Simulation summary

Crystal & Space group & Case & Theory & Remark & Result \\
\hline
amorphous Ga-Zn oxide (Ga:Zn = 5:1) & - & O atom (bonded to 3 Ga at 1.80 to 2.25 Å), defect-free, quenched sample 6 & LAK on r2SCAN geometries & such values missed their lab check; a learned potential made the glass & ¹⁷O quadrupolar coupling constant C_Q 4.58 MHz \\
Si & - & Se$_{Si}$-Se$_{Si}$, charge +1, spin 1/2, about D3d symmetry, nucleus: Si with 4 Si at 2.35 to 2.37 Å, 2.35 Å from the atom with the most spin, mean of 12 alike & r2SCAN on HSE06 geometries & probably depends on the cell's size; sensitive to the k-mesh; the isotropic part lacks core polarization & isotropic hyperfine interaction with the ²⁹Si nucleus 3.94 MHz; anisotropic HF interaction constant b for ²⁹Si (defined by A∥ = a + 2b) -0.39 MHz \\
cleavage of the Ge–O bond by aqueous F⁻ in the Ge(OH)-OGeOH cluster model of GeO & - & associative pathway, 3 additional explicit waters, etchant concentration 1 mol/L & ωB97M-V/SMD//B3LYP-D4 & this method missed its lab check & electronic energy change on forming the reactant complex from the isolated reactants -38.9 kJ mol⁻¹; electronic energy of formation of the first intermediate (adduct) from the isolated reactants -68.1 kJ mol⁻¹; relative electronic energy of TS2 (2 H transfers, separated reactants as zero) -39.4 kJ mol⁻¹; INT2 (adduct) electronic energy relative to infinitely separated reactants -57.1 kJ mol⁻¹; ΔE$_{el}$ for separated reactants → TS3 (2 H transferred) -37.8 kJ mol⁻¹; ΔE$_{elec}$ of the adduct intermediate Int3 vs. separated reactants -71.4 kJ mol⁻¹ \\
Al(CH$_3$)$_3$ adsorbed on an Al$_3$Sc(111) surface terminated by aluminum and scandium and already carrying 3.0 cyclopentadienyl ligands per square nanometer & - & cell cross-section 2.03 nm^2 & rev-vdW-DF2 & this method missed its lab check on clean surfaces; the surface itself rearranges; may include a further rebuilding of the surface; the clean surface's cell may differ in width; it binds differently on the clean surface & change in adsorption energy relative to the clean surface (positive = weaker binding) 0.52 eV \\
Al(CH$_3$)$_3$* on I-precovered Mo(110), 5.3 I nm⁻² & - & cell cross-section 1.12 nm^2 & rev-vdW-DF2 & this method missed its lab check on clean surfaces & ΔE$_{ads}$ (negative for stable adsorption) -0.47 eV \\
α-cristobalite SiO2(101) with 4.9 single silanols per nm² & - & band of the bend of CH bonded to two C and Hf (the 5th highest in wavenumber of 6 such; 2 modes per cell) at the reacting site before the step O-Hf(C5H5)(NMe2)(OH)* + H2O → O-Hf(C5H5)(OH)2* + HNMe2 (earlier: HfCp(NMe2)3 binds at O-H and loses NMe2 as HNMe2, then H2O replaces the grafted group's NMe2 with OH, releasing HNMe2), 1.6 nm² cell & PBEsol & such values missed their lab check in r2SCAN+rVV10 & intensity-weighted centroid of the harmonic frequencies 889 cm-1 \\
excess fluorine atom in a-Ta$_2$N & - & mean across supercells, quantum tunneling not included & PBEsol + harmonic transition-state theory on rescaled r2SCAN geometries and vibrations & not checked against measurements; a cell of the glass isn't fully settled; the settled glass's own saddles weren't calculated, which makes the barrier unsure; a most stable site has a host atom moved to another place, and a lower one may have been missed; a site's energy may be too low, if the glass itself settled; for H in metallic glasses such barriers are mostly above the measured ones; a learned potential made the glass; may be off by several orders of magnitude & diffusion coefficient at 25 °C as log₁₀(D/(m²/s)) -55.6; diffusion coefficient at 100 °C as log₁₀(D/(m²/s)) -45.8 \\
H interstitial in amorphous In-Sn-Zn-O (In:Sn:Zn = 1:1:1) & - & Fermi level at the conduction band edge, relative to ½H$_2$ & DD-PBE0 & a learned potential made the glass; the activation energy is too high, to judge by measurements on In-Ga-Zn oxides & standard deviation over samples of the minimum E$_{form}$ plus long-range migration barrier, charge state +1 0.11 eV \\
anatase TiO2 & I41/amd & As on O's site & DD-RSH-CAM & this charge state isn't settled & magnitude of the As displacement from its lattice site for defect charge +7 2.34 Å \\
GaF$_3$(01$\bar{1}$2), fivefold site & - & reaction Ga* + PEt3(g) → Ga(PEt3)* at a top Ga atom (originally bonded to 5 F), 2.01 nm^2 surface supercell & RPBE//r2SCAN+rVV10 & not checked against measurements; a state may be metastable & ΔE$_{rxn}$ for the ligand-uptake step -0.89 eV \\
reaction of [Cr(CH$_3$N$_5$)(OH)(H$_2$O)$_4$]²⁺ with CH$_2$N$_5$⁻ in water to give [Cr(CH$_3$N$_5$)$_2$(OH)$_2$(H$_2$O)$_2$]⁺ and H$_2$O & - & ligand, in any protonation state: 5-aminotetrazolate & PBE0-D3(BJ)/SMD//B3LYP-D4 with 12 explicit outer waters & the same calculation in ωB97M-V/SMD missed its lab check; the method's mean absolute error on like measurements is 3.3 log units & decadic logarithm of the complexation constant at 25 °C 4.6 \\
zircon-type ZrSiO$_4$ & - & P$_{Si}$, charge -2, spin 1/2, about C1 symmetry, nucleus: O with 1 P at 1.83 Å and 2 Zr at 2.04 to 2.09 Å, 1.83 Å from the atom with the most spin & DD-PBE0 on HSE06 geometries & this charge is never the stable one & ¹⁷O hyperfine coupling (A$_{xx}$ + A$_{yy}$ + A$_{zz}$)/3 -124 MHz; uniaxial hyperfine constant b of the oxygen-17 nucleus (A∥ = a + 2b) -17.4 MHz; N↑ − N↓ in the atom's Voronoi cell 0.121 electrons \\
(10$\bar{1}$0) face of β-Si$_3$N$_4$ (4.5 NH$_2$ + 4.5 NH per nm²) after adsorption of 6.0 HCl per nm² & - & removal of one surface atom as SiCl4(g), 1.32 nm^2 surface supercell & RPBE//r2SCAN+rVV10 & not checked against measurements; an upper bound & energy required for removal at the least strongly held site found, any ligands being taken from the surface 1.62 eV \\
hydroxylated monoclinic HfO2(-111), with 2.3 terminal OH and 2.3 bridging OH per nm² & - & C atom (in C2H7N, which has no bond to the surface; bonded to 3 H and N; one of 2 alike) of reacted Hf(NMe2)4 (split into C6H18HfN3 (on Hf and O) and C2H7N (with H from the slab, with no bond to the surface)), coverage 0.76 per nm² & r2SCAN ΔSCF on r2SCAN+rVV10 geometries & not checked against measurements; other products may be lower & C 1s binding-energy shift relative to gas-phase Hf(NMe2)4 (C bonded to 3 H and N), averaged over 8 atoms of this kind -0.14 eV; initial-state part of the C 1s shift relative to C bonded to 3 H and N in gaseous Hf(NMe2)4, a mean over 8 such atoms 0.59 eV; ΔE$_{FS}$ for C 1s relative to C bonded to 3 H and N in gaseous Hf(NMe2)4, mean of 8 such atoms -0.73 eV \\
α-quartz GeO$_2$ & P3$_1$21 & As$_{i}$, at the energy minimum of the migration path & HSE06 & a rival form or path lies close; not checked against measurements & lowest principal value of the defect elastic dipole, q = -1, Fermi energy at the valence-band maximum (expansion positive) 5.1 eV; second-largest principal value of the elastic dipole tensor P$_{ij}$ at q = -1 with the Fermi level at the valence band edge (positive sign for expansion) 6.2 eV; largest principal value of the elastic dipole tensor in charge state -1 with the Fermi level at the VBM (positive for lattice expansion) 13.6 eV \\
amorphous 3:2:1 indium-gallium-zinc oxide & - & Ga atom (bonded to 4 O; 3.06 Å from the defect) at interstitial H (charge -1; as H on metal; nearest metals Zn at 1.6 Å, In at 1.9 Å, In at 2.8 Å, Ga at 3.1 Å and In at 3.4 Å) & LAK on r2SCAN geometries & such values missed their lab check; a learned potential made the glass; usually not the lowest form at this charge; includes a lasting rearrangement of the glass & ⁷¹Ga QCC (C_Q) -13.0 MHz \\
tungsten (110) (clean starting surface, added fluorine coverage 3.5 nm⁻²) & - & recoil ejection of WF from the surface, 11.69 eV outward recoil normal to the surface applied to all of WF including shared ligands, one trajectory, 10 W-W and 1 F-W bonds to the surface, W 1.57 Å below the highest atom, A = 0.85 nm², T = 0 K & r2SCAN molecular dynamics & - & upward displacement of the WF after 16.15 fs 0.530 Å; upward displacement of the WF after 33.42 fs 1.05 Å; upward displacement of the WF after 49.95 fs 1.50 Å; upward displacement of the WF after 72.26 fs 2.03 Å; upward displacement of the WF after 96.81 fs 2.50 Å; upward displacement of the WF after 131.26 fs 3.01 Å \\
monoclinic ZrO$_2$ & - & F$_{O}$-Ga$_{Zr}$, charge -1, spin 1/2, on the O site with 3 Zr at a mean 2.09 Å, about C1 symmetry, nucleus: O with 1 Ga at 2.04 Å and 3 Zr at 2.13 to 2.25 Å, 2.04 Å from the atom with the most spin & r2SCAN on HSE06 geometries & this charge is never the stable one & ¹⁷O quadrupole coupling constant -2.18 MHz; N↑ − N↓ in the atom's Voronoi cell 0.034 electrons \\
initially bare tetragonal SrTiO3(001), SrO-ended, after replacing 0.8 O per nm² by S & - & reaction O(surface) + H2S(g) → S(surface) + H2O(g), 1.21 nm^2 surface supercell & RPA@PBEsol//r2SCAN+rVV10 & not checked against measurements & average reaction energy from zero to this coverage -1.36 eV \\
H at an interstitial site in amorphous In-Sn oxide (In:Sn = 1:1 at. ratio) & - & average over sites & HSE06 + transition-state theory with r2SCAN prefactors & a learned potential made the glass; not checked against measurements & log10(rate/s⁻¹) at T = 100 °C, Grotthuss-type proton hop from O to O with the lowest barrier, charge +1 3.6; log10(rate/s⁻¹) at T = 250 °C, Grotthuss-type proton hop from O to O with the lowest barrier, charge +1 6.3; log10(rate/s⁻¹) at T = 400 °C, Grotthuss-type proton hop from O to O with the lowest barrier, charge +1 7.9 \\
Ru & P6$_3$/mmc & interstitial N paired with Al substituting for Ru, 3.36 Å pair in a 96-site cell, 3 host atoms common to both first shells, N–Ru coordination number 6 & r²SCAN & - & minimum N-Ru distance 1.99 Å \\
Si₂Ge-back-bonded Ge dangling bond near the interface of SiO$_2$ with strain-free Si$_{0.5}$Ge$_{0.5}$(001) & - & 0.5 Å into the Si0.5Ge0.5 from interface 2, total charge +1, reaction: Ge-H + H on an anion → bare Ge + H2 & r2SCAN + harmonic transition-state theory & one path at one site in one model; only H's modes are counted; no tunnelling; the same calculation in HSE06 missed its lab check & hydrogen-to-deuterium isotope effect on the forward reaction rate at 125 °C 2.8; hydrogen-to-deuterium isotope effect on the forward reaction rate at 400 °C 2.0; KIE (k$_H$/k$_D$) of the reverse reaction at 125 °C 1.8; KIE (k$_H$/k$_D$) of the reverse reaction at 400 °C 1.9 \\
O dangling bond (backed by one Al and one H) with Cl in place of the O near the interface of amorphous Al2O3 on monolayer WSe2 & - & in the amorphous Al$_2$O$_3$, 0.8 Å away from interface 2 & HISS & one site in one model; shallow levels aren't counted & charge state of lowest formation energy for E$_F$ from E$_v$ to E$_c$ of monolayer WSe$_2$ 0.00 e \\
wurtzite AlN & P63mc & vanadium (V, which isn't a vacancy) on Al's site, charge -1, spin 3/2, about C1 symmetry, nucleus: Al with 4 N at 1.85 to 1.91 Å, 3.03 Å from the atom with the most spin, mean of 2 alike & HSE06 & - & quadrupole coupling constant C$_Q$(²⁷Al) -2.03 MHz; quadrupolar asymmetry parameter η$_Q$ 0.66; N↑ − N↓ in the atom's Voronoi cell 0.005 electrons; s contribution to the site's PAW-sphere spin magnetisation 0.002 electrons; integrated p spin density inside the atomic PAW sphere 0.001 electrons; N$_d$↑ − N$_d$↓ in the atom's PAW sphere 0.001 electrons \\
bare NiSi (010) substrate (Pnma axes, b < a, c) & - & C atom (bonded to 3 H and Al) of intact adsorbed AlMeCl2, areal coverage of 0.89 per square nanometer & r2SCAN ΔSCF on r2SCAN+rVV10 geometries & its lab check passed, but had no case like this; the thin slab distorts; the surface is metastable, as it has a lower form; at best metastable, as a reacted form is lower; a charge-transfer final state, so the main line may lie higher & BE(C 1s) relative to the Fermi edge with single-line experimental calibration 283.54 eV \\
interstitial H near the interface of amorphous Y2O3 on amorphous SiO2 & - & 1.3 Å into the amorphous SiO2 from interface 1, bonded to 1 O at charge +1, bonded to 1 Si at charge -1 & r²SCAN & one site in one model; includes a wider rearrangement of the stack; not converged with the cell's size; the same calculation in HSE06 missed its lab check & effective correlation energy U for defect charge q = 0 -4.56 eV \\
reaction Ti(CH3)Cp2* → Ti(CH3)(Cp)* + (Cp)* on Si-terminated C49-TiSi2(021) (axes a < c < b) & - & - & harmonic transition-state theory on RPBE//rev-vdW-DF2 & DFT didn't follow the whole path & log10 k$_f$(200 °C) in s⁻¹ -3.9; log10 k$_f$(300 °C) in s⁻¹ -1.1; log10 k$_f$(400 °C) in s⁻¹ 0.9; log10 of the reverse reaction rate per site in s⁻¹ at unit coverages and 300 °C -1.1 \\
diamond (C) & - & Si$_{C}$-H$_{i}$, total magnetic moment 1 μB for q = 0 and 0 μB for q = -1, metastable configuration at q = -1 & HISS & the pair isn't bound at some charges & mass-weighted displacement ΔQ between charge states 0 and -1 0.37 amu^½ Å; maximum atomic displacement between charge states 0 and -1 0.05 Å \\
4H-SiC & P63mc & vanadium (V, which isn't a vacancy) on Si's site next to a vacancy of C, 4H polytype, charge +2, spin 1/2, on the hexagonal site of C and the quasi-cubic site of Si, about Cs symmetry, nucleus: C with 4 Si at 1.86 to 1.97 Å, 2.85 Å from the atom with the most spin & DD-PBE0 on HSE06 geometries & - & isotropic ¹³C hyperfine coupling constant 11.1 MHz; dipolar ¹³C hyperfine coupling constant T (A∥ = a$_{iso}$ + 2T) 2.85 MHz; N↑ − N↓ in the atom's Voronoi cell 0.021 electrons \\
reaction Pt(CH3)2(Cp)* → Pt(CH3)(Cp)* + CH3* on Si-terminated PtSi(011) (axes b < a < c) & - & - & harmonic transition-state theory on optB88-vdW//rev-vdW-DF2 & the same calculation in rev-vdW-DF2 missed its lab check on barriers; the surface itself rearranges & log10 of the reverse reaction rate per site in s⁻¹ at unit coverages and 300 °C -1.8 \\
Ir(acac)(CO)$_2$ + PH$_3$ → Ir(PH$_2$)(CO)$_2$ + Hacac (gas phase) & - & Hacac: acetylacetone (enol), acac: acetylacetonate & ωB97X-D3(BJ) & - & length of the newly formed Ir–P bond in the first product 2.19 Å; Mayer bond order (MBO) of the newly formed Ir–P bond in the first product 1.43; Hirshfeld stockholder charge on the first product's iridium atom -0.06 e; d(H–O) of the new bond in the second product 1.01 Å; Mayer bond order of the new H-O bond in the second product 0.86 \\
SiH$_3$Cl* → SiH$_2$Cl* + H* elementary reaction on Si-terminated IrSi ((011) facet, axes b < a < c) with an Ir precoverage of 19.1 per nm² & - & cell cross-section 1.57 nm^2 & RPBE//rev-vdW-DF2 & the saddle is mainly another motion than the bond's breaking & E$_{TS}$ − E(gas-phase reactant) 0.23 eV \\